[r2SCAN meta-GGA] tetragonal Zr2Zn3 (001) in I4/mmm: work function = 3.88 eV
[r2SCAN meta-GGA] hexagonal KHf2N3 (0001) in P63/mmc: work function = 1.67 eV